Simulation summary

1. Cd$_{2}$BN$_{2}$Cl (C2/c, #15): PBEsol0 calculated bandgap 3.29 eV
2. ZnY2ScN (P4/mmm): r2SCAN+D3(BJ)-ATM formation energy -1.02 eV/atom